Calculated properties

Calculations on Sb substituting for S in β-GaS [P63/mmc] (1 in 16) with HSE06+D3(BJ) (remark: doubtful: it includes the strain energy of another functional's geometry) yield a substitution energy E_sub of 3.3 eV.
With GFN1-xTB (tight binding), we obtain for a neutral Pt vacancy defect (site 4 of 4) in HfPt4Se9Te [P3m1] (45-atom simulation cell) (remark: doubtful: it relaxed to a cell whose proportions differ from the given one's by over 8%) a N(E) within ~0.4 eV of EF of 0.546 states/eV per atom.
With GGA-PBEsol, we obtain for the InCu3Au4Sn4(100) surface [C2/m] (19.9 Å thin film) a surface energy per unit area of 0.6 J m⁻².
With LDA, we obtain for a neutral Ba vacancy defect (site 1 of 2) in NaBa3Ta2O9 [P-3m1] (relative to the pure elements, supercell of 30 atoms) (remark: doubtful: it includes the strain energy of another functional's geometry) a defect formation enthalpy ΔHf of 9.4 eV.